rev-vdW-DF2 predicts that Hf2SnSe6 (P-3m1) has a calculated density of 6.894 g cm⁻³, a mean nearest-neighbour (NN) spacing of 2.696 Å, a lattice constant a of 3.774 Å, a length of lattice vector c of 18.54 Å and an average of the 6 shortest interatomic distances from the Sn site of 2.720 Å.

GGA-PBEsol gives GeSi<sub>2</sub> (Imma, orthorhombic) (pressure: 6 GPa) a calculated direct band gap of 0.747 eV.

GGA-PBEsol gives SnSiO<sub>4</sub> (I4<sub>1</sub>/amd, tetragonal) a formation energy per atom of -2.17 eV/atom.

MACE-MPA-0 (machine-learned potential) gives Ta2V2CN3 (P3m1) a B<sub>0</sub> of 262 GPa.

GGA-PBE predicts that 2H delafossite silver indium oxide (remark: doubtful: the gap is so narrow that the bands may be inverted) has a hole conductivity effective mass (directional harmonic mean) of 2.101 m0.

PBE0@PBE predicts that SiGe (Cm) has a calculated VBM–CBM gap of 1.66 eV. Experimentally, Si0.5Ge0.5 (alloy, amorphous) has an optical gap of 1.45 eV (film, hydrogenated a-Si,Ge:H, about 50 at.% Ge, glow discharge, Tauc plot).

GGA-PBE gives ScInO<sub>3</sub> (P6<sub>3</sub>/mmc, hexagonal) an atomic volume of 13.2 Å³ per atom.

PET-OMat-S (machine-learned potential) predicts that Pt<sub>6</sub>Si<sub>2</sub>Ge (P-6, hexagonal) has a B<sub>0</sub> of 193 GPa.